Computed values

crystal, symmetry, system, functional, remark, result
HfZrO4, P21, "Ti on Hf's site, an ordered alloy", DD-RSH-CAM, a charge may not be stable; the carriers may be the host's own; a further charge may be stable; this method missed its lab check, lowest stable charge -4 e
PH3 adsorption on AlN(0001) with F coverage of three quarters relative to the top Al atoms, -, "adsorbed as the whole molecule, 1.00 per square nanometre", rev-vdW-DF2//r2SCAN+rVV10, not checked against measurements; the slab has an unscreened polarization field; a bond of the surface opens, adsorption energy (negative if bound) -1.60 eV
"amorphous mixed oxide of indium, gallium and zinc in the atomic proportions 5:1:3", -, metal with a share of the trapped electrons at interstitial H (charge -1; with two electrons trapped on metals), HSE06 on r2SCAN geometries, such values missed their lab check; a learned potential made the glass; most sites may ionize in a larger cell; most sites include a lasting rearrangement of the glass; most sites are probably less stable than at charge +1, size of the quadrupole coupling C_Q of ⁶⁷Zn (mean over 7 sites where that is Zn) 18.7 MHz; size of the quadrupole coupling C_Q of ⁶⁷Zn (lowest of 7 sites where that is Zn) 11.2 MHz; size of the quadrupole coupling C_Q of ⁶⁷Zn (highest of 7 sites where that is Zn) 23.5 MHz; scatter (1σ) of the size of the quadrupole coupling C_Q of ⁶⁷Zn (over 7 sites where that is Zn) 5.3 MHz
SiO2 on Si(001), -, "Si atom (bonded to 1 H at 1.45 Å, 1 O at 1.66 Å and 2 Si at 2.34 to 2.36 Å; bonded to the added H; 0.7 Å into the Si from the interface) at a regular Si-Si bond with added 2 H (charge 0; 1.2 Å into the amorphous SiO2 from the interface) in a stack", DFT-HSE06, one small model of the interface, intrinsic-atomic-orbital (IAO) charge of Si (ground state) 0.70 e
Cl atom elimination from SeCl(NiPr2) upon gas-phase electron capture to leave the Se(NiPr2)⁻ anion, -, -, B2GP-PLYP-D3(BJ)//ωB97X-D3(BJ), not checked against measurements, thermochemical threshold energy at 0 K 1.21 eV
Ru(10-10) with a terrace Br density of 1.1 per nm², -, "etch step *Ru + *Br → RuBr(g) (the Ru is an adatom, and takes Br from the terrace), 0.92 nm² surface cell", r2SCAN+rVV10, its electronic state is in doubt; r2SCAN+rVV10's magnetism here may be an artefact, Bader charge of the reacting Br atom at the transition state -0.45 e
(101) surface of α-cristobalite SiO2 with 4.9 Q³ silanols/nm², -, "band of the wag of SiH2 bonded to N and O (mixed with the C-C stretch of CH3 bonded to C; one mode per cell) at the reacting site after the step O-SiMe3* + SiH2(NEt2)2 → O-SiH2(NEt2)* + SiMe3(NEt2) (earlier: SiMe3(NMe2) binds at O-H and loses NMe2 as HNMe2), cell area 1.6 nm²", r2SCAN+rVV10, such values missed their lab check in r2SCAN+rVV10; the product may have lower forms, harmonic wavenumber 927 cm-1
W vacancy near the amorphous HfO2/monolayer WS2 interface, -, "3.1 Å inside the 1L-WS2 from interface 2, site with 6 bonds to S", HSE06+D3(BJ), one site in one model, "net spin moment (charge state 0) 0.00 μB; shortest distance across the vacancy, S-S (charge state 0) 3.09 Å"